{"formula": "ordered AlP₀.₅As₀.₅", "sg": "Pmc2₁, No. 26", "case": "+1.5% uniaxial strain along [100]", "xc": "GLLB-SC", "computed band gap Eg [eV]": 2.8}
{"formula": "Ba3Pb2SnS6", "sg": "C2", "xc": "SCAN", "remark": "doubtful: it includes the strain energy of another functional's geometry", "mixing energy relative to Ba₅SnS₆ and Pb₅SnS₆ in the C2/m structure [meV atom⁻¹]": 0.979}
{"formula": "Cd₃SnSeTe₃", "sg": "R3m, No. 160", "case": "on the lattice of Cd3ZnSeTe3", "xc": "hybrid DFT (HSE06)", "computed band gap Eg [eV]": 0.8}
{"formula": "Cs₂Li₂SeTe", "sg": "P4mm, No. 99", "xc": "DFT (PBEsol)", "bulk modulus K [GPa]": 19}